{"compound": "ferroelectric LiTaO3", "space_group": "R3c", "system": "Nb on Ta's site", "method": "HSE06", "distance from the Nb atom to its nearest neighbour, O (charge +3) [Å]": 1.82, "displacement of the Nb atom from the lattice site (charge +3) [Å]": 0.43, "distance from the Nb atom to its nearest neighbour, O (charge 0) [Å]": 1.89, "displacement of the Nb atom from the lattice site (charge 0) [Å]": 0.02, "distance from the Nb atom to its nearest neighbour, O (charge -1) [Å]": 1.90, "displacement of the Nb atom from the lattice site (charge -1) [Å]": 0.06}